Calculations on a vacancy of Al in rhombohedral LaAlO3 [R-3c] (net spin 1 μB at charge -2 and 0 μB at charge -3) with HISS (remark: one charge is never the lowest (negative U); such barriers missed their lab check, and real ones can be far lower) yield a classical e⁻ capture barrier (CCD curve crossing, q_initial = -2) of 1.41 eV.
With HISS, we obtain for the B-Pt pair (B_{Si}–Pt_{Si}) in Si (M_tot = 1 μ_B at q = 0, M_tot = 0 μ_B at q = -1) (remark: from an extrapolated curve; such barriers missed their lab check, and real ones can be far lower) a classical e⁻ capture barrier (CCD curve crossing, q_initial = 0) of 0.37 eV and a classical hole-capture energy barrier from the crossing of the configuration-coordinate curves, initial charge -1 of 2.33 eV.
With HISS, we obtain for Li on Ga's site next to interstitial F in wurtzite GaN [P63mc] (net spin 0 μB at charge +1 and 1 μB at charge 0) (remark: the same atoms are lower as another defect; the spin is unsure; may be a broken-symmetry spin state; such barriers missed their lab check, and real ones can be far lower) a classical hole-capture energy barrier from the crossing of the configuration-coordinate curves, initial charge 0 of 0.00 eV and a Marcus barrier height for hole trapping at the defect with charge 0 of 0.01 eV.
With HISS, we obtain for the Be-H pair (Be_{Al}–H_{i}) in AlN (M_tot = 1 μ_B at q = -1, M_tot = 0 μ_B at q = -2) (remark: one charge is never the lowest (negative U); the pair isn't bound at some charges; such barriers missed their lab check, and real ones can be far lower) a classical e⁻ capture barrier (CCD curve crossing, q_initial = -1) of 0.29 eV, a non-radiative electron-capture barrier by Marcus theory, starting from charge state -1 of 0.44 eV and a Marcus barrier height for hole trapping at the defect with charge -2 of 0.47 eV.